First-principles data

With LDA, we obtain for a coherent, periodic (110) multilayer of perovskite-phase BaTiO₃ and BaSnO₃ (2 and 2 cation planes in turn, stress-free) (remark: not checked against measurements) an energy of formation from the perovskites, 0.5 BaTiO₃ + 0.5 BaSnO₃ of 2.0 meV per formula unit.